Calculated properties

1. amorphous ternary oxide containing gallium and zinc in a mole ratio of 2 to 1, O atom (bonded to 3 Ga; 3.46 Å from the defect) at interstitial H (charge -1; as a hydroxyl; nearest metals Ga at 2.4 Å, Zn at 2.5 Å, Zn at 2.7 Å, Ga at 3.2 Å and Ga at 3.2 Å): DFT-r2SCAN (remark: not checked against measurements; a learned potential made the glass; metals trap two of the electrons; without the cell's charged background, about 0.2 eV higher per unit of positive charge; with the core hole its sign may differ) initial-state O 1s binding-energy shift (relative to its element's mean in the defect-free film) 0.85 eV, initial-state O 1s binding-energy shift (relative to the same atom without the defect) -0.05 eV